DFT results

With DFT-PBEsol, we obtain for Y2Sc2AlN5 [Cm] an avg. NN distance at the Al site (6 neighbors) of 2.250 Å.
With revPBE+D3(BJ), we obtain for rocksalt lanthanum monoarsenide (under uniaxial strain of +0.5% in the [111] direction) an E_strained − E_unstrained of 0.183 meV atom⁻¹ and a uniaxial stress σ (positive in tension) of 0.397 GPa.
Calculations on rock-salt CdS [Fm-3m] with DFT-r2SCAN yield a calculated minimum direct energy gap of 2.330 eV. Measurements on CdS (greenockite, P63mc) find a band gap of 2.4 eV.
Calculations on FeRb3O3 [C2/m, monoclinic] with PBE+U yield a volume of 21.3 Å³ per atom.